{"formula": "Co at the Σ3 (112)[1-10] symmetric tilt grain boundary in fcc Cu", "case": "1.6 solute atoms per nm²", "xc": "RPBE", "remark": "the same calculation in r2SCAN missed its lab check; the solute's site lies off the boundary plane", "impurity segregation energy at its preferred segregation site, relative to its preferred site in bulk copper (negative if bound) [eV]": 0.04}
{"formula": "Zr diffusion along the coincidence interface of Cu(111) with Ru(0001)", "case": "surface cell ratio 13:12, misorientation 16.1°, Ru strain ε1 = -2.7%, ε2 = -2.7%", "xc": "r2SCAN", "remark": "this method missed its lab check; an idealized interface", "E_seg relative to the most stable bulk Cu site (negative = bound) [eV]": -1.14}